Q: What does r²SCAN on HSE06 geometries give for the silicon-silicon pair (Si(As)–Si(As)) in zincblende gallium monoarsenide (charge -1, spin 1/2, about C2v symmetry, nucleus: As with 4 Ga at 2.45 to 2.46 Å, 4.01 Å from the atom with the most spin, mean of 2 alike) (remark: probably depends on the cell's size)?
A: The eQV_zz/h at the ⁷⁵As nucleus is -24.0 MHz and the Voronoi spin population of the atom is 0.011 electrons.